Simulation summary

r2SCAN gives orthorhombic Ce2CuGe6 in Amm2 a number of electrons in occupied 5d states per Ce atom of 2.4, an EF-referenced center of mass of the occupied Ce 5d partial DOS of -2.72 eV, a number of electrons in occupied 4f states per Ce atom of 1.1, an EF-referenced center of mass of the occupied Ce 4f partial DOS of -0.40 eV, a number of electrons in occupied 3d states per Cu atom of 9.6 and an EF-referenced center of mass of the occupied Cu 3d partial DOS of -4.09 eV. r2SCAN predicts that orthorhombic Ge2HfRu in Pbam has a number of electrons in occupied 4p states per Ge atom of 2.7 and an EF-referenced center of mass of the occupied Ge 4p partial DOS of -4.07 eV. r2SCAN+rVV10 gives Na2PuSbSe4 in P2/m a number of electrons in occupied 4p states per Se atom of 4.7 and a Se 4p-band center vs. VBM (occupied states) of -2.57 eV. r2SCAN predicts that tetragonal PtRuY2 in P4/mmm has a number of electrons in occupied 4d states per Y atom of 2.0, an EF-referenced center of mass of the occupied Y 4d partial DOS of -2.50 eV, a number of electrons in occupied 4d states per Ru atom of 7.5, an EF-referenced center of mass of the occupied Ru 4d partial DOS of -1.64 eV, a number of electrons in occupied 5d states per Pt atom of 9.0 and an EF-referenced center of mass of the occupied Pt 5d partial DOS of -3.65 eV. r2SCAN+rVV10 predicts that rhombohedral AuRhTe2 in R-3m has a number of electrons in occupied 5p states per Te atom of 4.2 and an EF-referenced center of mass of the occupied Te 5p partial DOS of -3.85 eV. r2SCAN gives RbSr2NbO5 in Immm a number of electrons in occupied 4p states per Rb atom of 6.0, a Rb 4p-band center vs. VBM (occupied states) of -9.54 eV, a number of electrons in occupied 4d states per Nb atom of 2.6, a Nb 4d-band center vs. VBM (occupied states) of -3.22 eV, a number of electrons in occupied 2p states per O atom of 5.1 and an O 2p-band center vs. VBM (occupied states) of -1.65 eV. r2SCAN predicts that tetragonal Ga2LaMg2 in I4/mmm has a number of electrons in occupied 4p states per Ga atom of 2.9 and an EF-referenced center of mass of the occupied Ga 4p partial DOS of -1.95 eV. r2SCAN predicts that tetragonal AuIn2Pt2 in P4/mbm has a number of electrons in occupied 5d states per Pt atom of 9.1, an EF-referenced center of mass of the occupied Pt 5d partial DOS of -3.27 eV, a number of electrons in occupied 5d states per Au atom of 9.7, an EF-referenced center of mass of the occupied Au 5d partial DOS of -4.03 eV, a number of electrons in occupied 5s states per In atom of 1.1 and an EF-referenced center of mass of the occupied In 5s partial DOS of -6.36 eV. r2SCAN predicts that Eu2GeB2O8 in Pbcn has a number of electrons in occupied 5d states per Eu atom of 1.1, a Eu 5d-band center vs. VBM (occupied states) of -3.13 eV, a number of electrons in occupied 4f states per Eu atom of 6.2, a Eu 4f-band center vs. VBM (occupied states) of -1.06 eV, a number of electrons in occupied 4s states per Ge atom of 0.6 and a Ge 4s-band center vs. VBM (occupied states) of -7.58 eV. r2SCAN+U predicts that K2UO2(C2O4)(SO4)·3H2O in P-1 has a number of electrons in occupied 2p states per O atom of 4.8 and an O 2p-band center vs. VBM (occupied states) of -3.17 eV. r2SCAN gives trigonal CdMnS2 in P3m1 a number of electrons in occupied 4d states per Cd atom of 10, a Cd 4d-band center vs. VBM (occupied states) of -7.83 eV, a number of electrons in occupied 3d states per Mn atom of 5.3, a Mn 3d-band center vs. VBM (occupied states) of -2.29 eV, a number of electrons in occupied 3p states per S atom of 5.2 and a S 3p-band center vs. VBM (occupied states) of -2.51 eV. r2SCAN predicts that hexagonal Ag2CaIn in P63/mmc has a number of electrons in occupied 4d states per Ag atom of 9.8, an EF-referenced center of mass of the occupied Ag 4d partial DOS of -5.08 eV, a number of electrons in occupied 5s states per In atom of 1.5, an EF-referenced center of mass of the occupied In 5s partial DOS of -5.56 eV, a number of electrons in occupied 5p states per In atom of 2.8 and an EF-referenced center of mass of the occupied In 5p partial DOS of -2.18 eV. r2SCAN predicts that tetragonal CsGeIn in P4/nmm has a number of electrons in occupied 5p states per Cs atom of 5.9, an EF-referenced center of mass of the occupied Cs 5p partial DOS of -10.15 eV, a number of electrons in occupied 5s states per In atom of 1.1, an EF-referenced center of mass of the occupied In 5s partial DOS of -5.36 eV, a number of electrons in occupied 5p states per In atom of 1.8 and an EF-referenced center of mass of the occupied In 5p partial DOS of -3.84 eV. r2SCAN+U gives Rb3CaNp2O9 in P3m1 a number of electrons in occupied 2p states per O atom of 4.7 and an O 2p-band center vs. VBM (occupied states) of -1.81 eV. r2SCAN gives monoclinic AlFe4Y4 in C2/m a number of electrons in occupied 4d states per Y atom of 2.2, an EF-referenced center of mass of the occupied Y 4d partial DOS of -1.76 eV, a number of electrons in occupied 3d states per Fe atom of 6.8, an EF-referenced center of mass of the occupied Fe 3d partial DOS of -2.40 eV, a number of electrons in occupied 3p states per Al atom of 2.6 and an EF-referenced center of mass of the occupied Al 3p partial DOS of -2.48 eV. r2SCAN predicts that orthorhombic Al4Sr3 in Immm has a number of electrons in occupied 3p states per Al atom of 2.8 and an EF-referenced center of mass of the occupied Al 3p partial DOS of -1.51 eV. r2SCAN gives rhombohedral AuBaPdZn in R3m a number of electrons in occupied 5p states per Ba atom of 6.0, an EF-referenced center of mass of the occupied Ba 5p partial DOS of -13.83 eV, a number of electrons in occupied 4d states per Pd atom of 9.6, an EF-referenced center of mass of the occupied Pd 4d partial DOS of -2.68 eV, a number of electrons in occupied 5d states per Au atom of 9.8 and an EF-referenced center of mass of the occupied Au 5d partial DOS of -4.72 eV. r2SCAN+U gives monoclinic NpO5Pu in C2/c a number of electrons in occupied 6d states per Np atom of 1.5, a Np 6d-band center vs. VBM (occupied states) of -4.00 eV, a number of electrons in occupied 5f states per Np atom of 3.7, a Np 5f-band center vs. VBM (occupied states) of -1.56 eV, a number of electrons in occupied 6d states per Pu atom of 1.4 and a Pu 6d-band center vs. VBM (occupied states) of -4.06 eV. r2SCAN predicts that tetragonal Fe4Ni15Si in P4/mmm has a number of electrons in occupied 3d states per Fe atom of 6.6, an EF-referenced center of mass of the occupied Fe 3d partial DOS of -3.85 eV, a number of electrons in occupied 3d states per Ni atom of 8.8, an EF-referenced center of mass of the occupied Ni 3d partial DOS of -2.47 eV, a number of electrons in occupied 3p states per Si atom of 3.1 and an EF-referenced center of mass of the occupied Si 3p partial DOS of -5.16 eV. r2SCAN predicts that tetragonal BiPd5Sb in P4/mmm has a number of electrons in occupied 4d states per Pd atom of 9.4, an EF-referenced center of mass of the occupied Pd 4d partial DOS of -3.06 eV, a number of electrons in occupied 6s states per Bi atom of 1.7, an EF-referenced center of mass of the occupied Bi 6s partial DOS of -11.44 eV, a number of electrons in occupied 6p states per Bi atom of 3.1 and an EF-referenced center of mass of the occupied Bi 6p partial DOS of -4.21 eV. r2SCAN predicts that Sr2B5O9(OH)·H2O in P1 has a number of electrons in occupied 1s states per H atom of 0.3, a H 1s-band center vs. VBM (occupied states) of -5.95 eV, a number of electrons in occupied 2p states per B atom of 1.1, a B 2p-band center vs. VBM (occupied states) of -5.09 eV, a number of electrons in occupied 2p states per O atom of 5.0 and an O 2p-band center vs. VBM (occupied states) of -2.80 eV. r2SCAN+rVV10 gives trigonal Cl3I4Sc3Se in P3m1 a number of electrons in occupied 3d states per Sc atom of 1.6, a number of electrons in occupied 4p states per Se atom of 4.6, a Se 4p-band center vs. VBM (occupied states) of -1.58 eV, a number of electrons in occupied 5p states per I atom of 5.3, an I 5p-band center vs. VBM (occupied states) of -1.85 eV and a number of electrons in occupied 3p states per Cl atom of 5.4. r2SCAN predicts that orthorhombic LaMgY2 in Immm has a number of electrons in occupied 5d states per La atom of 2.6, an EF-referenced center of mass of the occupied La 5d partial DOS of -0.97 eV, a number of electrons in occupied 4f states per La atom of 0.1, an EF-referenced center of mass of the occupied La 4f partial DOS of -0.44 eV, a number of electrons in occupied 4d states per Y atom of 2.1 and an EF-referenced center of mass of the occupied Y 4d partial DOS of -0.82 eV. r2SCAN+rVV10 predicts that KAuSe in Cmcm has a number of electrons in occupied 3p states per K atom of 6.0, a K 3p-band center vs. VBM (occupied states) of -13.84 eV, a number of electrons in occupied 5d states per Au atom of 9.6, an Au 5d-band center vs. VBM (occupied states) of -3.36 eV, a number of electrons in occupied 4p states per Se atom of 4.9 and a Se 4p-band center vs. VBM (occupied states) of -2.42 eV.